Simulation summary

GGA-PBE run on ordered In0.5Ga0.5As0.5Sb0.5(11-20) surface in R3m, No. 160, 6.6-Å-thick slab finished: surface energy σ = 0.46 J/m^2
GGA-PBE run on NiW(110) surface in P4/mmm, No. 123, 9.4-Å-thick slab (remark: doubtful: it includes the strain energy of another functional's geometry) finished: surface energy σ = 2.81 J/m^2
EAM (force field) run on body-centered cubic Au(111) surface, 3.7-Å-thick slab (remark: doubtful) finished: surface energy σ = 1.21 J/m^2 [observed: Au (Fm-3m): mean surface energy 1.39 J/m² (at the melting point)]
DFT-LDA run on Cu2InO4Sc(11-20) surface in P-3m1, No. 164, 8.1-Å-thick slab (remark: doubtful: it includes the strain energy of another functional's geometry) finished: surface energy σ = 1.25 J/m^2
PET-OMAD-S (machine-learned potential) run on CNNb2(010) surface in Pmmn, No. 59, 8.8-Å-thick slab finished: surface energy σ = 1.33 J/m^2
DFT-LDA run on IIn(010) surface in Cmcm, No. 63, 18.7-Å-thick slab (remark: doubtful: it includes the strain energy of another functional's geometry) finished: surface energy σ = 0.23 J/m^2
GGA-PBE run on MoNbW2(010) surface in Imm2, No. 44, 4.5-Å-thick slab finished: surface energy σ = 2.85 J/m^2
DFT-LDA run on NiPdSi2(010) surface in Pmn21, No. 31, 5.4-Å-thick slab (remark: doubtful: it includes the strain energy of another functional's geometry) finished: surface energy σ = 2.08 J/m^2
TPSS run on moganite (O2Si) in C2/c, No. 15, (001) surface, 13.7-Å-thick slab (remark: doubtful: it includes the strain energy of another functional's geometry) finished: surface energy σ = 2.20 J/m^2 [observed: O2Si (amorphous): mean surface energy 0.259 J/m² (296 K, surface enthalpy, dried precipitated silica gel, heat of solution calorimetry)]
WC run on LaNbO4 in I41/a, (001) surface, 11.5 Å film finished: surface energy σ = 0.77 J/m^2
GGA-PBE run on CaCo2Ge2(101) surface in I4/mmm, No. 139, 11.1-Å-thick slab finished: surface energy σ = 1.47 J/m^2
PET-OMat-S (machine-learned potential) run on Ba2Pt3Sb3Sr(10-10) surface in R32, No. 155, 9.1-Å-thick slab finished: surface energy σ = 0.58 J/m^2
DFT-LDA run on ordered W0.5Mo0.5(010) surface in Cmmm, No. 65, 9.0-Å-thick slab (remark: doubtful: it includes the strain energy of another functional's geometry) finished: surface energy σ = 3.41 J/m^2
PET-OMat-S (machine-learned potential) run on Al4Sr(100) surface in I4/mmm, No. 139, 11.0-Å-thick slab finished: surface energy σ = 0.75 J/m^2
RPBE run on ordered Ge0.5Si0.5O2(100) surface in Cmmm, No. 65, 15.3-Å-thick slab (remark: doubtful: it includes the strain energy of another functional's geometry) finished: surface energy σ = 0.79 J/m^2
PET-OMAD-S (machine-learned potential) run on CNb2(10-10) surface in P-3m1, No. 164, 5.4-Å-thick slab finished: surface energy σ = 2.91 J/m^2